First-principles data

* GaN(0001), with three F for every four top Ga atoms, ligand transfer F* + Si(CH3)4 → CH3* + SiF(CH3)3, which hands CH3 to a top Ga atom (originally bonded to 3 N and 3 F), 1.40 nm² cell: r²SCAN+rVV10 (remark: other bonds change too; the polar slab has an unscreened field) zero-point correction to the reaction energy (from the separated reactants to the separated products) -0.01 eV
* rutile stannic oxide (space group P4_2/mnm, No. 136), V_O–Zn_Sn pair, in its lowest form at each charge: HSE (remark: the supercell may bias an open shell's anisotropy; a charge isn't stable at this strain; not checked against measurements) change in formation energy at -2% biaxial strain in the (001) plane (charge +1, Fermi level at the valence band top) 20 meV
* gaseous Ga(O)Me, name: methyloxogallium: binary-encounter-Bethe (BEB) theory on Hartree-Fock orbitals with an ωB97M-V threshold (remark: this method missed its lab check) peak total electron-impact ionization cross section 7.76 Å²
* diamond cubic Si (space group Fd-3m), Au on Si's site next to Te on Si's site, charge +1, spin 1, about C3v symmetry, nucleus: Si with 4 Si at 2.34 to 2.36 Å, 3.86 Å from the atom with the most spin, mean of 6 alike: DD-PBE0 on HSE06 geometries (remark: the ground state is unsure) net spin on the atom (in its Voronoi cell) 0.042 electrons
* Ge(100)-(2×1) with one SH–H pair on every dimer, SH all on the same side of the row, recoil ejection of GeH from the surface, kick along the outward normal to the group GeH as a whole, which has 3 Ge-Ge bonds to the surface and whose Ge lies 2.34 Å below the highest atom, 1.28 nm² cell at 0 K: r²SCAN molecular dynamics (remark: this method missed its lab check on differences between elements' cohesive energies; a weaker kick sends it skimming sideways, and might free it in the end) threshold recoil energy 7.77 eV, ratio of the threshold recoil energy to the frozen-atom removal energy 1.38
* NH on Ru/Si-terminated RuSi(110) (CsCl type) with 14.4 Si/nm² precoverage, 0.97 nm² cell: rev-vdW-DF2 (remark: this method missed its lab check on clean surfaces) formation energy (against NH3(g) and H2(g)) -0.64 eV, change in adsorption energy from the clean surface (positive if weaker) -0.53 eV
* amorphous InGaZnO_x (In/Ga/Zn molar ratio 3/2/1), Zn atom (bonded to 5 O; 3.02 Å from the defect) at an O vacancy holding one H (charge -1; as H on metal; the missing O was bonded to 1 In, 1 Ga and 2 Zn; nearest metals Ga at 1.8 Å, Zn at 1.8 Å, In at 2.4 Å, Zn at 2.4 Å and Ga at 2.6 Å): r²SCAN (remark: not checked against measurements; a learned potential made the glass; it may ionize in a larger cell; metals trap two of the electrons, and in HSE06 such forms are almost never as stable as charge +1; without the cell's charged background, about 0.2 eV higher per unit of positive charge; with the core hole its sign may differ) initial-state Zn 1s binding-energy shift (relative to its element's mean in the defect-free film) -0.11 eV, initial-state Zn 1s binding-energy shift (relative to the same atom without the defect) -0.06 eV
* InAlP2 (P-4m2) with O on 1.56% of the P sites (3.4×10²⁰ cm⁻³), ordered alloy, periodic array of neutral dopants, at the undoped r2SCAN lattice, no spin-orbit coupling: TASK on r²SCAN geometries (remark: not checked against measurements) calculated mean energy of the minority-spin impurity band in the gap (above the valence band edge) 1.72 eV, calculated bottom of the minority-spin impurity band in the gap (above the valence band edge) 1.52 eV, calculated top of the minority-spin impurity band in the gap (above the valence band edge) 1.79 eV, filling of the minority-spin impurity band in the gap 0.0 %, share on O of the minority-spin impurity band in the gap 9 %, share on O's neighbors of the minority-spin impurity band in the gap 46 %
* m-hafnia, Ta_Hf–C_O pair, in its lowest form at each charge: r²SCAN (remark: its two charges lie on unlike sites or axes; not checked against measurements) transition level above valence band (+2/-1) 1.87 eV, pressure coefficient of the transition level's height above the valence band (+2/-1) 6 meV/GPa, pressure coefficient of the transition level's depth below the conduction band (+2/-1) -1 meV/GPa
* RhSi (rhodium silicide) (space group Pnma, No. 62), freestanding 0.77 nm (010) film, 5 atomic layers, 300 K, current along [001]: r²SCAN (remark: not checked against measurements; magnetic here, unlike the bulk, perhaps spuriously; functionals differ widely on its moments) ballistic conductance per width (Fermi level shifted by -0.2 eV) 2.75 G₀/nm, ballistic conductance per width (Fermi level shifted by -0.1 eV) 2.86 G₀/nm, ballistic conductance per width (Fermi level shifted by +0.1 eV) 3.05 G₀/nm, ballistic conductance per width (Fermi level shifted by +0.2 eV) 3.20 G₀/nm
* alpha-Al2O3 (space group R-3c), Y on Al's site next to interstitial O, charge -1, spin 1/2, about C1 symmetry, nucleus: O with 3 Al at 1.79 to 1.90 Å and 1 Y at 2.11 Å, 3.86 Å from the atom with the most spin: r²SCAN on HSE06 geometries (remark: this charge is never the stable one) quadrupole coupling eQVzz/h of ¹⁷O 3.24 MHz, net spin on the atom (in its Voronoi cell) 0.034 electrons
* bare bixbyite-type In2O3(111), ligand transfer O* + NbCl5 → O-NbCl4* + Cl*, which hands Cl to a top In atom (originally bonded to 5 O), 1.78 nm² cell: rev-vdW-DF2//r²SCAN+rVV10 (remark: not checked against measurements; a halogen has also taken the site of a surface O) reaction energy (from the separated reactants to the product, at the best site found) -2.94 eV
* bare W(110), surface W atom (bonded to 10 W, and to O and C of the adsorbate; 0.1 Å above the adsorbate-free surface's top heavy atom; one of 2 alike) beside intact adsorbed tricarbonyl(1,3-cyclohexadiene)ruthenium, coverage 0.88 per nm²: r²SCAN+rVV10 (remark: partly dissociated, with a bond stretched by over 18%) shortest bond length W-W 2.72 Å, longest bond length W-W 3.21 Å, bond length W-O (to the adsorbate) 2.05 Å, bond length W-C (to the adsorbate) 2.33 Å
* TiSi2 (titanium disilicide) (space group Cmcm, No. 63), N_i defect, under 1 bar each of NH3 and H2, if no compound forms: r²SCAN+rVV10 on rescaled r²SCAN geometries (remark: not checked against measurements) log10 of the solubility in N atoms per host atom (100 °C) -22.3, log10 of the solubility in N atoms per host atom (400 °C) -12.1, log10 of the solubility in N atoms per host atom (800 °C) -7.1
* gas-phase dissociative ionization e⁻ + MgCp(OtBu) → MgCp + OtBu⁺ (rearranged) + 2 e⁻: r²SCAN-D4//ωB97X-D3(BJ) (remark: not checked against measurements) thermochemical threshold energy at 0 K 9.85 eV
* diffusion of the pair of substitutional Al and a vacancy on Si sites along the coincidence interface of tetragonal WSi2(110) with Ti-terminated TiN(111), matched at 4:9 surface cells, rotated by 0.2°, TiN strained by 1.2% and 0.4%: r²SCAN (remark: this method missed its lab check; an idealized interface) segregation energy from the same defect in bulk WSi2 (negative if bound) -0.47 eV
* HfO2:Al (Pca2₁, 12.5% cation-site substitution, 3.12% of O sites vacant for charge balance), (111) film at 0% biaxial strain, one quasi-random Hf28Al4O62 cell, uniform polarization reversal with the polar and spacer layers swapping roles: LDA (remark: not checked against measurements; a more distorted form of the stress-free polar phase is lower) energy of the reversed state relative to the start, with the dopants left in place -25.8 meV per formula unit, spontaneous polarization (half the charge switched along c) 35.7 μC/cm²
* amorphous Ga2O3, O atom (bonded to 3 Ga; to 4 Ga without the defect; 2.90 Å from the defect) at an O vacancy (charge +2; the missing O was bonded to 4 Ga; nearest metals Ga at 2.0 Å, Ga at 2.1 Å, Ga at 2.5 Å, Ga at 2.7 Å and Ga at 3.1 Å): r²SCAN (remark: such values missed their lab check; a learned potential made the glass) quadrupole coupling C_Q of ¹⁷O 5.39 MHz, field-gradient asymmetry η 0.56
* amorphous InGaZnO4 (cooled at 3 K/ps), O atom (neighbours Ga at 1.85 Å (which has 5 O), Zn at 2.15 Å (4 O), In at 2.23 Å (6 O), In at 2.25 Å (5 O); 2.44 Å from the defect) at an O vacancy (charge +2; the missing O was bonded to 2 In and 1 Ga; nearest metals Ga at 2.3 Å, In at 2.5 Å, Zn at 2.6 Å, In at 2.9 Å and Zn at 3.2 Å): HSE06 ΔSCF on r²SCAN geometries (remark: not checked against measurements; a learned potential made the glass; includes a lasting rearrangement of the glass; without the cell's charged background, about 0.2 eV higher per unit of positive charge) core-level O 1s binding-energy shift (relative to its element's mean in the defect-free film) 0.40 eV
* amorphous In-Ga-Zn oxide (In:Ga:Zn = 3:1:2), In atom (with a share of the trapped electrons; neighbours O at 2.12, 2.23, 2.33, 2.47 and 2.53 Å; nearest metal In at 3.02 Å; 4.18 Å from the defect) at interstitial H (charge -1; as a hydroxyl; nearest metals Zn at 2.4 Å, Zn at 2.5 Å, Ga at 2.9 Å, Ga at 3.2 Å and In at 3.3 Å): HSE06 on r²SCAN geometries (remark: such values missed their lab check, which had only other elements; a learned potential made the glass; it may ionize in a larger cell; metals trap two of the electrons, and in HSE06 such forms are almost never as stable as charge +1; includes a lasting rearrangement of the glass) quadrupole coupling C_Q of ¹¹⁵In -381 MHz, field-gradient asymmetry η 0.48
* zinc-blende CdTe (space group F-43m), Au on Cd's site, charge -1, atom: Cd with 4 Te at 2.80 to 2.86 Å, 4.6 Å from the defect: r²SCAN ΔSCF (remark: such values missed their lab check, which had only other elements) core-level Cd 3d binding-energy shift (relative to the perfect crystal) -0.33 eV, initial-state part of the Cd 3d shift (relative to the perfect crystal) -0.30 eV, final-state (screening) part of the Cd 3d shift (relative to the perfect crystal) -0.03 eV
* α-cristobalite-type SiO2(101) with a surface OCH3 concentration of 4.9 × 10¹⁸ m⁻², Cl atom (bonded to Hf; one of 4 alike) of intact adsorbed HfCl4, coverage 0.61 per nm²: r²SCAN ΔSCF on r²SCAN+rVV10 geometries (remark: its lab check passed, but had no case like this) core-level Cl 2p3/2 binding energy (from the vacuum level of the adsorbate-free surface, calibrated to one measured line) 203.03 eV
* TiN (titanium mononitride) (space group Fm-3m, No. 225), (112) face, unreconstructed, vicinal to Ti-ended (111), second lowest-energy edge termination in PBEsol at midway chemical potentials, whose least coordinated atom is Ti with 3 neighbours, with 0.33 more N atoms per period than the crystal and its terraces would have: r²SCAN+rVV10 on rescaled PBEsol geometries (remark: not checked against measurements; run without spin, though a magnetic state lies lower) work function 4.04 eV; vs lab value: TiN (Fm-3m): work function = 3.74 eV
* 2H-MoS2 (P63/mmc) with Tc on 4.17% of the Mo sites (7.7×10²⁰ cm⁻³), bulk layered crystal, periodic array of neutral dopants, at the undoped r2SCAN+rVV10 lattice, site symmetry mm2, no spin-orbit coupling: r²SCAN on r²SCAN+rVV10 geometries (remark: not checked against measurements; another form is close in energy, and other methods may prefer it) calculated gap between the doped cell's filled and empty bands (at the sampled k-points) 0.180 eV
* substitutional Cl at the O site in a-InGaZnO with In:Ga:Zn = 1:1:4, mean over sites: HISS + transition-state theory with r²SCAN prefactors (remark: a learned potential made the glass; not checked against measurements; a lower hop is often missed; one hop doesn't show how mobile it is) log10 of the lowest-barrier hop's rate per second (charge +1, Cl moves to another place, at 100 °C) -5.6, log10 of the lowest-barrier hop's rate per second (charge +1, Cl moves to another place, at 250 °C) -0.3, log10 of the lowest-barrier hop's rate per second (charge +1, Cl moves to another place, at 400 °C) 2.6
* the aqueous cleavage of the Ge-Ge bond of Ge(OH)-Ge at a corner of a ten-atom cage cut from germanium and capped with H, as on a (111) face (a cluster model of germanium) by HF, 3 further explicit waters, etchant at 1 mol/L, associative path: ωB97M-V/C-PCM//B3LYP-D4 (remark: this method missed its lab check; the change with temperature is unreliable; rough, as its top isn't a saddle; ωB97M-V's barriers for Ge and SiGe are far above those from measured etch rates) log10 of the Eyring rate per bond in s⁻¹ (80 °C, 1 mol/L of etchant) -9.1
* clean (110) surface of molybdenum, band of the O-C stretch of CH3 bonded to O (one mode per cell) at the reacting site before the step OMe* + H* → MeOH (earlier: MeOH dissociates at a bond to H), 1.1 nm² cell: GGA-PBEsol mean length of the stretching bonds 1.435 Å
* ZnO (zinc(II) oxide), Te_O defect, net spin 0 μB at charge +2 and 1 μB at charge +1: r²SCAN + one-dimensional multiphonon theory with HSE06 coupling (remark: one vibration describes it poorly; one charge would lose its carrier to a band; from an extrapolated curve; other routes probably dominate; such values missed their lab check badly, and real capture can be far faster) direct multiphonon capture cross-section at 300 K (electron capture at charge +2) 7.6e-16 cm²
* the gas-phase abstraction Pt(CH3)2(cod) + F → Pt(cyclo[CH2CH2CHCHCH2CHCHCH])(CH3)2 + HF, cod: 1,5-cyclooctadiene: collision theory for hard spheres 5 Å across (remark: not checked against measurements; no saddle was found, and the real rate may be far lower; one step's saddle wasn't found in DFT) log10 of an upper bound on the rate constant in cm³ molecule⁻¹ s⁻¹ (100 °C, high-pressure limit) -9.3, log10 of an upper bound on the rate constant in cm³ molecule⁻¹ s⁻¹ (200 °C, high-pressure limit) -9.2, log10 of an upper bound on the rate constant in cm³ molecule⁻¹ s⁻¹ (300 °C, high-pressure limit) -9.2, log10 of an upper bound on the rate constant in cm³ molecule⁻¹ s⁻¹ (400 °C, high-pressure limit) -9.2
* MgO (space group Fm-3m), Sc on Mg's site next to a vacancy of Mg, charge +1, spin 1, about C2v symmetry, nucleus: Sc with 6 O at 2.04 to 2.18 Å, part of the defect, 4.6 Å from the atom with the most spin: PBEsol on HSE06 geometries (remark: not checked against measurements; HSE06, which gave the structure, may spread the hole too far) quadrupole coupling eQVzz/h of ⁴⁵Sc 7.89 MHz
* zinc-blende SiGe (space group F-43m), Ag on Si's site, an ordered alloy, charge 0, spin 1/2, about Cs symmetry, nucleus: Si with 4 Ge at 2.38 to 2.40 Å, 4.67 Å from the atom with the most spin, mean of 2 alike: HSE (remark: not the lowest state that a search found; not HSE06's ground state; may be spin-contaminated; sensitive to the k-mesh) net spin on the atom (in its Voronoi cell) 0.035 electrons, net s spin on the atom (in its PAW sphere) 0.001 electrons, net p spin on the atom (in its PAW sphere) 0.011 electrons, net d spin on the atom (in its PAW sphere) 0.002 electrons
* wurtzite GaN with Sr on 4.17% of the cation sites and Zr on 4.17% of the cation sites, stress-free, one quasi-random Ga44Sr2Zr2N48 cell: HSE06 on r²SCAN+rVV10 geometries (remark: this method missed its lab check) calculated band gap (counting any defect levels) 2.91 eV